Computed values

At the r²SCAN level, InSnO2 in No. 166 shows a theoretical band gap of 0.00 eV.

At the r²SCAN level, Rb4SeBr2 in No. 141 shows an electronic permittivity by r2SCAN of 2.76.